* orthorhombic cobalt nickel silicide (CoNi3Si2) (Pmc2_1), Ge dopant on a Si site (next to 4 Co and 6 Ni), 1 in 8: DFT (r2SCAN) average DOS within approximately ±0.4 eV of the Fermi level 0.499 states/eV per atom